Computed values

transition-state theory on optB88-vdW//r²SCAN+rVV10 predicts that the reaction O-H* + Hf(MeCp)2Me(OMe) → O-Hf(MeCp)2Me* + MeOH (Hf(MeCp)2Me(OMe) = methoxo(methyl)bis(methylcyclopentadienyl)hafnium) at a full inhibitor layer of (dimethylamino)trimethylsilane (bound by SiMe3(NMe2) + H* → SiC3H9* + C2H7N; 2.8 per nm²) on amorphous SiO2 with 4.1 OH per nm² (1.45 nm² cell, gas at 10 Pa) (remark: not checked against measurements; a higher saddle may lie on the way; a spectator ligand has slipped on or left its metal; one patch of a glass that a learned potential made; the slab has a lower form; with estimated vibrations) has a decadic logarithm of the reverse reaction rate constant, k in s⁻¹, at 250 °C of 11.4.
optB88-vdW//r²SCAN+rVV10 predicts that the reaction AsH3 → AsH2* + H* (opening one of the surface's Si-Si bonds) on H-terminated Si(110) (one H per top-layer Si atom) (1.25 nm² cell) (remark: not checked against measurements) has a reaction energy from the separated reactants to the adsorbed products of 0.02 eV.
CCSD(T)//ωB97X-D3(BJ) predicts that dissociative ionization of gas-phase Rh(O)H by electron impact to give RhO⁺ + H + 2e⁻ (remark: not checked against measurements; some of this molecule's thresholds have a large triples correction) has a thermodynamic threshold (T = 0 K) of 11.24 eV.
transition-state theory on HSE06-D3(BJ)//r²SCAN+rVV10 predicts that a full inhibitor layer of pyridine (bound by pyridine → pyridine*) on wurtzite CoO(0001) with 5.7 bridging OH per nm² (a model of cobalt's native oxide) (1.40 nm² cell, 2.8 molecules per nm²) (remark: r2SCAN+rVV10 missed its lab check on layers' densities and losses; this layer may not form) has a log10 of the rate coefficient for molecular desorption in s⁻¹ at 150 °C of -2.8, a log10 of the rate coefficient for molecular desorption in s⁻¹ at 250 °C of 1.0, a log10 of the rate coefficient for molecular desorption in s⁻¹ at 350 °C of 3.5 and a log10 of the rate coefficient for molecular desorption in s⁻¹ at 450 °C of 5.3.